First-principles data

[r²SCAN + T-matrix and Boltzmann transport] bixbyite In2O3 [Ia-3], Mo on In's site, C2-symmetric In site, charge +2, 1 unpaired electron, no free-carrier scattering (remark: this method missed its lab check on dopants that give free carriers; the defect's scattering is probably a little low; leaves out scattering by the defect's spin or reorientation): lattice contribution to the thermal conductivity at 300 K with 1 × 10¹⁷ defects per cm³ = 13.4 W m⁻¹ K⁻¹, κph (T = 300 K, n_def = 1 × 10¹⁸ cm⁻³) = 13.4 W m⁻¹ K⁻¹, phonon contribution to the thermal conductivity at 300 K with 1 × 10¹⁹ defects per cm³ = 13.3 W m⁻¹ K⁻¹, kph (300 K, defect conc. 1e20 cm⁻³) = 12.1 W m⁻¹ K⁻¹, phonon thermal conductivity at 300 K and a defect density of 1 × 10²¹ cm⁻³ = 8.32 W m⁻¹ K⁻¹
[r²SCAN + T-matrix and Boltzmann transport] zinc-blende GeSi [F-43m], interstitial Au, ordered model, charge +1, no free-carrier scattering, 1e20 defects/cm³ (remark: this method missed its lab check on dopants that give free carriers; may not be converged in the phonon mesh; the real, disordered material conducts heat much less well; rough, as an atom is too loosely held to be harmonic): lattice thermal conductivity κL at 300 K with the defect modeled as a massless force-constant perturbation = 52.9 W m⁻¹ K⁻¹
[PBEsol (partly with r²SCAN force constants) + T-matrix and Boltzmann transport] monoclinic Ga₂O₃, Nb_{Ga}, octahedral Ga site, charge +1, 1 unpaired electron, no free-carrier scattering, 1e20 defects/cm³, axes b < c < a (remark: the same calculation in r2SCAN missed its lab check on dopants that give free carriers; the defect's scattering is probably a little low; leaves out scattering by the defect's spin or reorientation): lattice thermal conductivity along the a axis at 300 K = 11.8 W m⁻¹ K⁻¹, κph (∥ b, T = 300 K) = 19.3 W m⁻¹ K⁻¹, lattice thermal conductivity perpendicular to the ab plane at 300 K = 15.4 W m⁻¹ K⁻¹
[HSE06 (partly with r²SCAN force constants) + T-matrix and Boltzmann transport] 3C-SiC [#216], Y_{Si}, charge +1, 2 unpaired electrons, no free-carrier scattering, 1e20 defects/cm³ (remark: the same calculation in r2SCAN missed its lab check on dopants that give free carriers; the defect's scattering is probably a little low; leaves out scattering by the defect's spin or reorientation; may not be converged in the phonon mesh; from a small supercell, whose images affect the defect strongly): lattice thermal conductivity at 300 K with a boundary scattering length of 20 nm = 29.3 W m⁻¹ K⁻¹, lattice thermal conductivity at 300 K with a boundary scattering length of 100 nm = 60.9 W m⁻¹ K⁻¹, lattice thermal conductivity at 300 K with a boundary scattering length of 1000 nm = 91.2 W m⁻¹ K⁻¹